{"compound": "BaCoSi2", "space_group": "Pmmn", "system": "(100) surface, 5.8 Å film", "method": "LDA", "DOS near EF (about ±0.2 eV) [states/eV per atom]": 0.791}
{"compound": "V", "space_group": "Fd-3m", "system": "(001) surface, 8.0 Å film", "method": "v2-sregTM", "DOS near EF (about ±0.2 eV) [states/eV per atom]": 1.146}
{"compound": "HfZr4CN4", "space_group": "No. 44", "method": "r²SCAN", "DOS near EF (about ±0.2 eV) [states/eV per atom]": 0.308}
{"compound": "Y3AlSe2", "system": "(001)-cut slab, slab thickness of about 13 Å, indexed in the ordered cell, Y atoms nearest the surface replaced with La", "method": "optPBE-vdW", "DOS near EF (about ±0.2 eV) [states/eV per atom]": 0.224}
{"compound": "WRuCu2Al6", "space_group": "Amm2", "system": "(010) surface, 6.4 Å film", "method": "r2SCAN+SOC", "remark": "doubtful", "DOS near EF (about ±0.2 eV) [states/eV per atom]": 0.426}
{"compound": "Fe5Co3Pd2(101) slab", "space_group": "No. 123", "system": "10.8 Å slab", "method": "HSE", "DOS near EF (about ±0.2 eV) [states/eV per atom]": 0.243, "spin polarization around the Fermi energy [%]": -13.17, "highest spin magnetic moment among all atomic sites [μB]": 3.456}
{"compound": "RhAgTe4(100) slab", "space_group": "No. 10", "system": "10.2 Å slab", "method": "HSE", "DOS near EF (about ±0.2 eV) [states/eV per atom]": 0.403}
{"compound": "MgY6Ru5(001) slab", "space_group": "No. 71", "system": "14.4 Å slab", "method": "r²SCAN", "DOS near EF (about ±0.2 eV) [states/eV per atom]": 0.755}
{"compound": "PdNb2S6", "space_group": "No. 12", "method": "r2SCAN+D3(BJ)", "DOS near EF (about ±0.2 eV) [states/eV per atom]": 0.135}
{"compound": "ZrAgAl", "system": "(100)-cut slab, roughly 11 Å in thickness, outermost Ag sites occupied by Pd", "method": "LDA", "DOS near EF (about ±0.2 eV) [states/eV per atom]": 0.758}
{"compound": "Y2Pt2Bi", "space_group": "P4/mbm", "system": "(100) surface, 7.9 Å film", "method": "BEEF-vdW", "remark": "doubtful", "DOS near EF (about ±0.2 eV) [states/eV per atom]": 0.418}
{"compound": "ordered InTe0.5Se0.5", "space_group": "No. 166", "method": "GAM", "DOS near EF (about ±0.2 eV) [states/eV per atom]": 0.625, "average band velocity magnitude at EF [10⁵ m/s]": 6.136}
{"compound": "Sr3Cu2In4", "space_group": "C2/m", "method": "r²SCAN", "DOS near EF (about ±0.2 eV) [states/eV per atom]": 0.472}
{"compound": "HfPdCu(110) slab", "space_group": "No. 107", "system": "7.1 Å slab", "method": "BEEF-vdW", "DOS near EF (about ±0.2 eV) [states/eV per atom]": 0.686}
{"compound": "La3Pd6Zn2Al", "system": "(10-10)-cut slab, ≈10-Å-thick layer, indices in the ordered crystal's lattice basis", "method": "GGA-PBEsol", "DOS near EF (about ±0.2 eV) [states/eV per atom]": 0.569}
{"compound": "Rh3Co4", "space_group": "R3m", "system": "(11-20) surface, 5.2 Å film", "method": "GGA-PBEsol", "DOS near EF (about ±0.2 eV) [states/eV per atom]": 1.431, "spin polarization around the Fermi energy [%]": -24.61, "highest spin magnetic moment among all atomic sites [μB]": 1.994}
{"compound": "LaYAgAl(110) slab", "space_group": "No. 99", "system": "5.0 Å slab", "method": "r²SCAN", "DOS near EF (about ±0.2 eV) [states/eV per atom]": 1.132}
{"compound": "Ti6TaIn5(010) slab", "space_group": "No. 65", "system": "6.6 Å slab", "method": "GGA-PBEsol", "DOS near EF (about ±0.2 eV) [states/eV per atom]": 1.497}
{"compound": "Ag4Zn5Al(110) slab", "space_group": "No. 123", "system": "5.9 Å slab", "method": "GGA-PBEsol", "remark": "doubtful", "DOS near EF (about ±0.2 eV) [states/eV per atom]": 0.351}
{"compound": "ZrPtZnIn(110) slab", "space_group": "No. 216", "system": "4.6 Å slab", "method": "r2SCAN+SOC", "DOS near EF (about ±0.2 eV) [states/eV per atom]": 0.879}
{"compound": "Ti4Pt5Zn(110) slab", "space_group": "No. 123", "system": "7.9 Å slab", "method": "r2SCAN+SOC", "DOS near EF (about ±0.2 eV) [states/eV per atom]": 0.860}
{"compound": "ScCoC2", "system": "(100) film, about 12 Å thick", "method": "GAM", "DOS near EF (about ±0.2 eV) [states/eV per atom]": 0.284}
{"compound": "Co3Si(100) slab", "space_group": "No. 59", "system": "5.9 Å slab", "method": "LDA", "DOS near EF (about ±0.2 eV) [states/eV per atom]": 1.162, "spin polarization around the Fermi energy [%]": -50.76, "highest spin magnetic moment among all atomic sites [μB]": 1.251}
{"compound": "YPdAuIn(110) slab", "space_group": "No. 216", "system": "9.6 Å slab", "method": "vdW-DF3-opt2", "DOS near EF (about ±0.2 eV) [states/eV per atom]": 0.620}
{"compound": "LaPdNiGe2(100) slab", "space_group": "No. 129", "system": "4.2 Å slab", "method": "SOGGA", "DOS near EF (about ±0.2 eV) [states/eV per atom]": 0.774}
{"compound": "IrO2(100) slab", "space_group": "No. 136", "system": "4.5 Å slab", "method": "LDA", "DOS near EF (about ±0.2 eV) [states/eV per atom]": 0.943}
{"compound": "Sr2PdAl(11-20) slab", "space_group": "No. 160", "system": "17.4 Å slab", "method": "r²SCAN", "DOS near EF (about ±0.2 eV) [states/eV per atom]": 0.758}
{"compound": "NbNi8", "space_group": "I4/mmm", "system": "(100) surface, 3.7 Å film", "method": "HSE", "DOS near EF (about ±0.2 eV) [states/eV per atom]": 0.254, "spin polarization around the Fermi energy [%]": -10.78, "highest spin magnetic moment among all atomic sites [μB]": 0.888}
{"compound": "TaPt5(100) slab", "space_group": "No. 65", "system": "9.8 Å slab", "method": "GGA-PBEsol", "DOS near EF (about ±0.2 eV) [states/eV per atom]": 0.784}
{"compound": "Mg2Sc2Co", "space_group": "No. 139", "method": "HSE", "DOS near EF (about ±0.2 eV) [states/eV per atom]": 0.265, "spin polarization around the Fermi energy [%]": 47.37, "highest spin magnetic moment among all atomic sites [μB]": 1.719}
{"compound": "Sr2IrGa2", "space_group": "C2/m", "system": "(010) surface, 4.3 Å film", "method": "HSE", "DOS near EF (about ±0.2 eV) [states/eV per atom]": 0.547}
{"compound": "Ti2NbAl9", "space_group": "Immm", "system": "(001) surface, 17.2 Å film", "method": "HSE", "DOS near EF (about ±0.2 eV) [states/eV per atom]": 0.357}